r2SCAN gives Ga2Ir2Sr (Fddd) a volume of 20.4 Å³/atom.
r2SCAN gives NaY(NH2)4 (Cc) an electron density-of-states effective mass of 0.47 m_0, a conduction-band effective DOS at 300 K of 8e+18 cm^-3, an energy offset of the second conduction band from the first of 1.25 eV, a hole effective mass m_h* of 7.2 m_0, a valence band DOS mass of 8.5 m_0 and a 300 K effective density of valence-band states N_V of 6.2e+20 cm^-3.
HSE06 predicts that HfNaKO3 (C2/c) has a computed energy band gap of 5.23 eV.
r2SCAN gives NbY2La3N6 (C2/m) a plasma frequency ω_p of 4.06 eV, a root-mean-square Fermi velocity of 6.51 ×10⁵ m/s, a λ × ρ_0 of 20.0 ×10⁻¹⁶ Ω m², a plasma frequency along the direction where it is lowest of 4.01 eV, a maximum plasma frequency of 4.14 eV and a best-axis ρλ of 19.5 ×10⁻¹⁶ Ω m².
r2SCAN+U gives VTlCs2F6 (R-3m) a Curie–Weiss temperature of -0.17 K.
r2SCAN gives Ba4In3Al (Pmm2) an avg. Bader charge (Ba) of 1.14 e, an avg. Bader charge (In) of -1.21 e and an avg. Bader charge (Al) of -0.94 e.
r2SCAN+rVV10 gives InSnSe3 (P-31m) an electric field gradient V_zz at Se of 22.6 ×10²¹ V/m² and an asymmetry parameter of the electric field gradient at Se of 0.13.
r2SCAN predicts that InMnRh2 (P4/mmm) has a product of resistivity and electron mean free path along the least favourable axis of 21.4 ×10⁻¹⁶ Ω m² and a transport spin polarisation of 8 %.
r2SCAN+rVV10 predicts that C13H16N2S (P-1) has a bulk elastic modulus of 11 GPa.
r2SCAN predicts that Mg2Pt5CuB2 (P4/mbm) has an unscreened intraband plasma energy of 4.12 eV, an unscreened plasma energy (minimum over polarisation directions) of 2.63 eV, a lowest plasmon energy ħω_pl of 15.56 eV, a −ε_1/ε_2 at 633 nm of 0.11, a solar absorptance at zero transmittance of 39 % and a visible light transmission (VLT) through a 10 nm film of 25 %.
r2SCAN predicts that Rb5P3O10 (C2/c) has an E_f of -2.43 eV/atom.
r2SCAN+rVV10 gives Bi12Pd4Sr (Im-3) a plasma frequency ω_p of 3.63 eV, a root-mean-square Fermi velocity of 5.10 ×10⁵ m/s and a λ × ρ_0 of 21.4 ×10⁻¹⁶ Ω m².
r2SCAN+U gives CoVO3 (P-1) a largest magnetic moment from the spin density integrated over an atomic sphere of 2.53 Bohr magnetons.
r2SCAN+U gives Ti4FeMgO10 (Amm2) a mean Bader atomic volume of magnesium of 4.7 Å3, a mean Bader atomic volume of iron of 10.1 Å3, a mean Bader atomic volume of titanium of 7.0 Å3 and a mean Bader atomic volume of oxygen of 14.1 Å3.
r2SCAN+rVV10 gives PtCOCl2 (P42/m) (remark: elastically unstable) a 16 component of the elastic stiffness tensor in Voigt notation of 0.5 GPa.
r2SCAN gives HfZrCoRh (F-43m) a number of electrons in occupied 5d states per Hf atom of 3.0, a band center ε_5d − E_F of occupied Hf states of -2.82 eV, a number of electrons in occupied 4d states per Zr atom of 3.1, a band center ε_4d − E_F of occupied Zr states of -2.77 eV, a number of electrons in occupied 3d states per Co atom of 7.7 and a band center ε_3d − E_F of occupied Co states of -2.61 eV.
r2SCAN predicts that NbK2Si6O15 (P-1) has an E_f of -2.91 eV/atom.
r2SCAN+rVV10 gives ZnCaPI (R-3m) an electron mass m* in the basal (ab) plane of 0.14 m_0.
r2SCAN gives MnCr6V5 (Cmmm) an electric field gradient V_zz at Mn of -0.25 ×10²¹ V/m², an asymmetry parameter of the electric field gradient at Mn of 0.20, an abs(C_Q) for Mn of 2.00 MHz and a highest nuclear quadrupole resonance frequency of manganese of 0.594 MHz.
r2SCAN gives Pt3Sr5Ba (P2/m) a volume of 38.6 Å³/atom.
r2SCAN predicts that Al9Sr2Ba (R-3m) has an unscreened intraband plasma energy of 3.83 eV, a lowest plasmon energy ħω_pl of 12.42 eV, a −ε_1/ε_2 at 633 nm of 0.42, a solar absorptance at zero transmittance of 32 %, a visible light transmission (VLT) through a 10 nm film of 18 % and a hyperbolic spectral bandwidth Δ(ħω) of 0.00 eV.
r2SCAN predicts that Pt4NiV (C2/m) has a magnitude of m_s(V) with SOC of 0.72 Bohr magnetons, a magnitude of m_s(Ni) with SOC of 0.73 Bohr magnetons and a total spin moment (SOC included) of 1.64 μB per formula unit.
r2SCAN predicts that K2LiInMo3O12 (P21) has a formation energy relative to the convex hull of 0.0 meV atom⁻¹, an E_coh of 5.19 eV/atom and a calculated density of 3.57 g/cm3.
r2SCAN+U gives MgEuNa2Sb2 (Pmc21) a ⟨μ_spin(Eu)⟩ including induced moments of 6.98 Bohr magnetons.
r2SCAN gives Zr2(PO4)2(SeO4) (Cc) a calculated density of 3.18 g/cm3.
r2SCAN gives NbRuPt (Cmcm) a number of electrons in occupied 4d states per Nb atom of 4.1, a band center ε_4d − E_F of occupied Nb states of -2.82 eV, a number of electrons in occupied 4d states per Ru atom of 7.2, a band center ε_4d − E_F of occupied Ru states of -2.56 eV, a number of electrons in occupied 5d states per Pt atom of 8.8 and a band center ε_5d − E_F of occupied Pt states of -3.93 eV.
r2SCAN+rVV10 predicts that AcNd2Tl3Te6 (C2/m) has a volume of 37.1 Å³/atom.
r2SCAN gives double perovskite IrMgSm2O6 a bulk elastic modulus of 180 GPa.
r2SCAN predicts that Au2Ni6NS (R-3m) has an intensity reflection coefficient at 450 nm of 39 %, an intensity reflection coefficient at 550 nm of 41 %, an intensity reflection coefficient at 633 nm of 44 % and an intensity reflection coefficient at 650 nm of 45 %.
r2SCAN+SOC gives Zn3(AsO4)2 (zinc arsenate) (P21/c) a spin-splitting energy ΔE (VB) of 0.00 meV, a valence-band spin-splitting constant of 0.00 eV Å, a spin-splitting energy ΔE (CB) of 0.00 meV and a conduction-band spin-splitting coefficient α of 0.00 eV Å.
r2SCAN+rVV10 gives C8H12CdN6S4 (P21/c) an electron density-of-states effective mass of 7.3 m_0, a conduction-band effective DOS at 300 K of 4.9e+20 cm^-3, an energy offset of the second conduction band from the first of 0.00 eV, a hole effective mass m_h* of 16 m_0, a valence band DOS mass of 16 m_0 and a 300 K effective density of valence-band states N_V of 1.6e+21 cm^-3.
r2SCAN+U predicts that Cr2CuBaO8 (P-1) has a number of electrons in occupied 5p states per Ba atom of 5.9, a barium 5p band centre (filled states only, valence band top at zero) of -10.65 eV, a number of electrons in occupied 3d states per Cu atom of 9.1, a copper 3d band centre (filled states only, valence band top at zero) of -3.16 eV, a number of electrons in occupied 3d states per Cr atom of 3.9 and a chromium 3d band centre (filled states only, valence band top at zero) of -3.94 eV.